Calculated properties

According to DFT (PBEsol), InGaNAs (P3m1) has a volume of 18.8 Å³ per atom.

At the DFT (PBEsol) level, GaBNP (P3m1) shows a volume of 11.7 Å³ per atom.

At the DFT (PBE) level, InAlAsSb (Pmm2) shows a volume of 29.5 Å³ per atom.

At the DFT-LDA level, ordered Mg0.5Zn0.5Se (P3m1) shows a volume of 24.0 Å³ per atom.